First-principles data

HSE06 hybrid DFT run on W-substitutional Cu in freestanding ML 2H-WS2 (remark: not checked against measurements) finished: formation energy when neutral (from fcc Cu and bcc W) = 6.19 eV
HSE06 hybrid DFT run on isolated hydrogen adatom on an unsupported 2H-MoS2 monolayer (remark: not checked against measurements) finished: formation energy when neutral (from H2 gas) = 1.60 eV
rev-vdW-DF2 run on Se-substitutional Co in freestanding ML 2H-MoSe2 (remark: not checked against measurements) finished: formation energy when neutral (from hcp Co and solid Se) = 3.82 eV
r²SCAN+rVV10 run on NH at the S site of a free-standing CdI2-type (1T) HfS2 monolayer (remark: a lower bound, as the guest's own compounds aren't counted; not checked against measurements) finished: formation energy when neutral (Hf-rich, with N from N2 gas and H from H2 gas) = -2.60 eV, formation energy when neutral (S-rich, with N from N2 gas and H from H2 gas) = 0.01 eV
r²SCAN+rVV10 run on W-substitutional Co in freestanding ML 2H-WSe2 (remark: a lower bound, as the guest's own compounds aren't counted; not checked against measurements) finished: formation energy when neutral (W-rich, with Co from hcp Co) = 3.15 eV, formation energy when neutral (Se-rich, with Co from hcp Co) = 1.53 eV
r²SCAN+rVV10 run on O-on-N defect at an inner N position in a single layer of MoSi2N4 in vacuum (remark: depends on the cell's size; not checked against measurements) finished: formation energy when neutral (from O2 gas and N2 gas) = -0.59 eV
rev-vdW-DF2 run on free-standing 1T-HfSe2 monolayer with Sn at the Hf site (remark: a lower bound, as the guest's own compounds aren't counted; not checked against measurements) finished: formation energy when neutral (Hf-rich, with Sn from α-Sn) = 3.49 eV, formation energy when neutral (Se-rich, with Sn from α-Sn) = -0.34 eV
r²SCAN+rVV10 run on Nb on Mo's site in free-standing monolayer MoSSe (Janus 2H) (remark: not checked against measurements) finished: formation energy when neutral (from bcc Nb and bcc Mo) = -0.46 eV
HSE06 hybrid DFT run on CH occupying one tellurium site in suspended monolayer GaTe (remark: not checked against measurements) finished: formation energy when neutral (from graphite, H2 gas and solid Te) = 2.76 eV
rev-vdW-DF2 run on substitutional O on the S site in a freestanding puckered SnS monolayer (remark: depends on the cell's size; not checked against measurements) finished: formation energy when neutral (from O2 gas and α-S) = -1.33 eV
r²SCAN+rVV10 run on Be on In's site in free-standing monolayer InSe (remark: a lower bound, as the guest's own compounds aren't counted; not checked against measurements) finished: formation energy when neutral (In-rich, with Be from hcp Be) = 0.95 eV, formation energy when neutral (Se-rich, with Be from hcp Be) = -0.25 eV
HSE06 hybrid DFT run on SH on P's site in free-standing monolayer phosphorene (remark: not checked against measurements) finished: formation energy when neutral (from α-S, H2 gas and black P) = 0.40 eV, formation energy when neutral (with P from the monolayer itself and the rest from the elements) = 0.41 eV
r²SCAN+rVV10 run on C on As's site in free-standing monolayer arsenene (buckled honeycomb) (remark: not checked against measurements) finished: formation energy when neutral (from graphite and solid As) = 2.96 eV, formation energy when neutral (with As from the monolayer itself and the rest from the elements) = 3.05 eV
HSE06 hybrid DFT run on Te-for-Se substitution in suspended single-layer penta-PdSe2 (remark: a hybrid suits the metal reservoir poorly; not checked against measurements) finished: formation energy when neutral (from solid Te and solid Se) = 0.09 eV
rev-vdW-DF2 run on W on an outer site of N in free-standing monolayer WSi2N4 (remark: not checked against measurements) finished: formation energy when neutral (from bcc W and N2 gas) = 8.74 eV
rev-vdW-DF2 run on copper on the boron site in freestanding monolayer h-BN (remark: depends on the cell's size; not checked against measurements) finished: formation energy when neutral (from fcc Cu and α-B) = 7.48 eV
HSE06 hybrid DFT run on free-standing 1T-PtS2 monolayer with Ni at the Pt site (remark: a hybrid suits the metal reservoir poorly; a lower bound, as the guest's own compounds aren't counted; not checked against measurements) finished: formation energy when neutral (Pt-rich, with Ni from fcc Ni) = 0.90 eV, formation energy when neutral (S-rich, with Ni from fcc Ni) = -0.54 eV
HSE06 hybrid DFT run on Te-substitutional Y in freestanding ML 2H-MoTe2 (remark: not checked against measurements) finished: formation energy when neutral (from hcp Y and solid Te) = 0.97 eV
r²SCAN+rVV10 run on an adatom of Ge on free-standing monolayer GeS (puckered) (remark: not checked against measurements) finished: formation energy when neutral (from diamond-structure Ge) = 1.71 eV, formation energy when neutral (Ge-rich) = 1.71 eV, formation energy when neutral (S-rich) = 2.03 eV
HSE06 hybrid DFT run on Te_S defect in a free-standing GaS monolayer (remark: a lower bound, as the guest's own compounds aren't counted; not checked against measurements) finished: formation energy when neutral (Ga-rich, with Te from solid Te) = -0.71 eV, formation energy when neutral (S-rich, with Te from solid Te) = 0.84 eV
r²SCAN+rVV10 run on Zr vacancy in freestanding monolayer 1T-ZrSe2 (remark: depends on the cell's size; not checked against measurements) finished: formation energy when neutral (from hcp Zr) = 6.61 eV, formation energy when neutral (Zr-rich) = 6.61 eV, formation energy when neutral (Se-rich) = 2.12 eV
r²SCAN+rVV10 run on P-for-S substitution in suspended single-layer penta-PdS2 (remark: not checked against measurements) finished: formation energy when neutral (from black P and α-S) = 0.55 eV
rev-vdW-DF2 run on isolated K adatom on an unsupported 1T-SnS2 monolayer (remark: depends on the cell's size; not checked against measurements) finished: formation energy when neutral (from bcc K) = -2.03 eV
rev-vdW-DF2 run on interstitial H inside the layer in free-standing monolayer 1T-ZrS2 (remark: depends on the cell's size; the same atoms are lower as another defect; not checked against measurements) finished: formation energy when neutral (from H2 gas) = 1.50 eV
rev-vdW-DF2 run on complex of two neighboring same-plane Se vacancies in a suspended monolayer of puckered SnSe (remark: not checked against measurements) finished: formation energy when neutral (from solid Se) = 3.64 eV, formation energy when neutral (Sn-rich) = 2.27 eV, formation energy when neutral (Se-rich) = 3.64 eV
rev-vdW-DF2 run on free-standing 1T-PtSe2 monolayer with Ti at the Pt site (remark: not checked against measurements) finished: formation energy when neutral (from hcp Ti and fcc Pt) = -1.85 eV
rev-vdW-DF2 run on O on Cl's site in free-standing monolayer BiOCl (remark: not checked against measurements) finished: formation energy when neutral (from O2 gas and Cl2 gas) = 2.21 eV